Crystal	Symmetry	Method	Result
Cs3CuMn2Cl9	C2/m	r2SCAN+U+rVV10	minimum Cu–Cl interatomic distance 2.36 Å; minimum Mn–Cl interatomic distance 2.42 Å; minimum Cs–Cl interatomic distance 3.42 Å
AgF2	I4/mcm	r2SCAN	minimum Ag–F interatomic distance 1.97 Å
AgAuF2	R-3m	r2SCAN	minimum Au–F interatomic distance 2.06 Å; minimum Ag–F interatomic distance 2.43 Å
ScZrCo	Cmc21	r2SCAN	minimum Zr–Co interatomic distance 2.61 Å; minimum Sc–Co interatomic distance 2.66 Å
MgCdMnTe3	P3m1	r2SCAN+rVV10	minimum Mn–Te interatomic distance 2.73 Å; minimum Mg–Te interatomic distance 2.78 Å; minimum Cd–Te interatomic distance 2.81 Å
B-type Dy2Si2O7	-	r2SCAN	minimum Si–O interatomic distance 1.59 Å; minimum Dy–O interatomic distance 2.19 Å
TiPd3Zn	C2/m	r2SCAN	minimum Pd–Zn interatomic distance 2.60 Å; minimum Ti–Pd interatomic distance 2.68 Å; nearest-neighbour Pd–Pd distance 2.69 Å
Fr2NaScCl6	Fm-3m	r2SCAN+rVV10	minimum Sc–Cl interatomic distance 2.49 Å; minimum Na–Cl interatomic distance 2.75 Å; minimum Fr–Cl interatomic distance 3.71 Å
TiCrRhZn	F-43m	r2SCAN	minimum Cr–Zn interatomic distance 2.63 Å; minimum Ti–Cr interatomic distance 2.63 Å; minimum Ti–Rh interatomic distance 2.63 Å
Pd8In2P	Immm	r2SCAN	minimum Pd–P interatomic distance 2.28 Å; minimum Pd–In interatomic distance 2.76 Å; nearest-neighbour Pd–Pd distance 2.77 Å
PdSCl4	C2/c	r2SCAN+rVV10	minimum S–Cl interatomic distance 2.03 Å; minimum Pd–Cl interatomic distance 2.31 Å
K2UNp2Te6	C2/m	r2SCAN+rVV10	minimum U–Te interatomic distance 3.08 Å; minimum Np–Te interatomic distance 3.13 Å; minimum K–Te interatomic distance 3.49 Å
Y2Ni3Ru	R-3m	r2SCAN	nearest-neighbour Ni–Ni distance 2.52 Å; minimum Ni–Ru interatomic distance 2.58 Å; minimum Y–Ru interatomic distance 2.96 Å
Sr3IrIn3	C2/m	r2SCAN	minimum Ir–In interatomic distance 2.71 Å; nearest-neighbour In–In distance 3.07 Å; minimum Sr–Ir interatomic distance 3.20 Å; minimum Sr–In interatomic distance 3.39 Å
YAg2InS4	Imma	r2SCAN	minimum In–S interatomic distance 2.63 Å; minimum Ag–S interatomic distance 2.69 Å; minimum Y–S interatomic distance 2.74 Å
C18H14N4O6Zn	P-1	r2SCAN+rVV10	minimum Zn–N interatomic distance 2.06 Å
K2CaI2Br2	Immm	r2SCAN+rVV10	minimum Ca–Br interatomic distance 2.92 Å; minimum Ca–I interatomic distance 3.04 Å; minimum K–I interatomic distance 3.40 Å
K2PuCl5	Pnma	r2SCAN+rVV10	minimum Pu–Cl interatomic distance 2.74 Å; minimum K–Cl interatomic distance 3.12 Å
CaPd2Au5	Pbam	r2SCAN	minimum Pd–Au interatomic distance 2.84 Å; nearest-neighbour Au–Au distance 2.89 Å; minimum Ca–Au interatomic distance 2.91 Å
C4H8Cd3N6O10S2	P21/c	r2SCAN+rVV10	minimum O–H interatomic distance 0.98 Å; minimum C–H interatomic distance 1.08 Å; minimum C–N interatomic distance 1.32 Å; minimum O–S interatomic distance 1.46 Å; minimum Cd–N interatomic distance 2.19 Å
TiNi12Ga3	P4/mmm	r2SCAN	minimum Ni–Ga interatomic distance 2.49 Å; nearest-neighbour Ni–Ni distance 2.50 Å; minimum Ti–Ni interatomic distance 2.51 Å
ZrCoRhGa	F-43m	r2SCAN	minimum Co–Ga interatomic distance 2.68 Å; minimum Zr–Co interatomic distance 2.68 Å; minimum Zr–Rh interatomic distance 2.68 Å
Y2Au2Al3	C2/m	r2SCAN	minimum Au–Al interatomic distance 2.62 Å; nearest-neighbour Al–Al distance 2.67 Å; minimum Y–Au interatomic distance 3.07 Å
BaMg6In4	P-6m2	r2SCAN	minimum Mg–In interatomic distance 2.90 Å; minimum Ba–In interatomic distance 3.76 Å